crystal  symmetry  functional  remark  energy of mixing ΔE_mix (reference states: La2AuAg3 and La2AuZn3, both in space group Pmm2) [meV atom⁻¹]
La4Au2Zn3Ag3  No. 42  r²SCAN  doubtful: the cell and its end members may not have kept one structure  -13.02